Within DFT (r2SCAN), the (Zr(Hf)–H(i)) defect complex in m-HfO2 (N↑ − N↓ equivalent to 1 μB at q = 0 and 0 μB at q = -1, higher-lying local minimum at q = -1) (remark: one charge is never the lowest (negative U); one charge would lose its carrier to a band) is found to have a ΔQ in the one-dimensional configuration coordinate diagram (0/-1) of 1.71 amu^½ Å and a maximum atomic displacement between charge states 0 and -1 of 0.13 Å.
the aqueous conversion of [TaO(C4H5O4)(OH)2(H2O)2] (distorted octahedral, singlet, ligand bound by 1 carboxyl O, protonated at carboxyl O) to [Ta(C4H4O4)(OH)3(H2O)] (octahedral, singlet, ligand bound by 2 carboxyl O) (balanced by liquid water; ligand, in any protonation state: succinate) was studied in PBE0-D3(BJ)/SMD//B3LYP-D4 with no outer waters (remark: not checked against measurements), where its standard free energy change ΔG° at 25 °C equals 3.6 kJ mol⁻¹.
Within HSE06-D3(BJ)//r2SCAN+rVV10, the reaction N-H* + RuO4 → N-RuO3(OH)* on amorphous Si2N2O functionalized with NH2 at 1.7/nm², OH at 3.4/nm² and NH at 3.4/nm² (surface cell area 1.18 nm²) (remark: r2SCAN+rVV10 missed its lab check on barriers; its edge-sharing tetrahedra may be unusually reactive; one patch of a glass that a learned potential made; the slab has a lower form) is found to have a TS energy relative to separated reactants of 0.97 eV.
Within rev-vdW-DF2, Rh(EtCp)(CO)2 adsorbed on Rh(111) (remark: this method missed its lab check on binding energies) is found to have a harmonic free energy of adsorption at 10 Pa and 200 °C of -1.92 eV, a harmonic free energy of adsorption at 10 Pa and 300 °C of -1.62 eV and a harmonic free energy of adsorption at 10 Pa and 400 °C of -1.32 eV.
Within DFT-LDA, the polar Pca2₁ phase of ZrO2 with 12.5 cat.% Cr and compensating vacancies on 3.12% of O sites (zero external stress, one Zr28Cr4O62 SQS supercell, one domain, index 1 for the long axis and 3 for the polar axis, pointing along P relative to fluorite) (remark: not checked against measurements) is found to have a C11 of 359 GPa, a C22 of 371 GPa, a C33 of 374 GPa, a C23 of 141 GPa, a C13 of 129 GPa and a C12 of 159 GPa.
Within DFT (PBEsol), Y4PdGa12 (space group Im-3m) (r2SCAN structure) is found to have a resistivity–mean free path product, constant-λ approximation of 26.7 ×10⁻¹⁶ Ω m².
the reaction Al(CH3)(Cp)* → Al(CH3)* + (Cp)* on Al-terminated γ-TiAl(110) was studied in optB88-vdW//rev-vdW-DF2 (remark: this method puts whole depositions too far uphill), where its reaction energy E_rxn, non-interacting separate adsorbates equals -0.25 eV.
Within HISS, oxygen vacancy containing a single hydrogen atom, amorphous InGaZnO4, 270 K/ps cooling (remark: a learned potential made the glass; not checked against measurements) is found to have a σ over sites of the H insertion energy per atom, from H2 gas into the vacancy, empty charge state 0, filled charge state +1, EF = CBM of 0.32 eV and a σ over sites of the H insertion energy per atom, from H2 gas into the vacancy, empty charge state +2, filled charge state +1, EF = CBM of 0.59 eV.
Within DFT (PBEsol), the polar Pca2₁ phase of Hf0.5Zr0.5O2 with 6.25 cat.% Y and compensating vacancies on 1.56% of O sites ((111) film, -1% biaxial strain, one Hf15Zr15Y2O63 SQS) (remark: not checked against measurements) is found to have a calculated bandgap (counting any defect levels) of 3.38 eV.
Within HSE06 on r2SCAN+rVV10 geometries, a substrate-free Hf0.5Zr0.5O2 film 7 cation layers thick, cut parallel to the (100) plane of the antipolar Pbca crystal (hkl relative to a 10.0 Å × 5.2 Å × 5.1 Å cell, alternating Hf and Zr cation planes, unpassivated) (remark: this method missed its lab check; the k-mesh can miss a band edge) is found to have a bulk-based ionization potential (IP) of the surface with higher E_vac of 8.66 eV and an ionization energy from the bulk VBM at the surface with the lower vacuum level of 8.53 eV.
An O atom (bonded to 1 In and 2 Ga; 3.78 Å from the defect) at an O vacancy (charge 0; the missing O was bonded to 1 In and 2 Ga; nearest metals Ga at 1.6 Å, Ga at 1.7 Å, In at 2.0 Å, Ga at 3.0 Å and Ga at 3.3 Å) in a-In–Ga–Zn–O with cation ratio In:Ga:Zn = 1:4:1 was studied in HSE06 on r2SCAN geometries (remark: such values missed their lab check; a learned potential made the glass), where its ¹⁷O C_Q equals 5.54 MHz.
A Ga atom (bonded to 5 O at 1.90 to 2.05 Å) in a-In–Ga–Zn–O with cation ratio In:Ga:Zn = 1:3:2 (quenched, defect-free, sample ID 1) was studied in r2SCAN with semicore states (remark: such values missed their lab check; a learned potential made the glass), where its ⁷¹Ga NMR quadrupolar coupling parameter C_Q equals 20.5 MHz.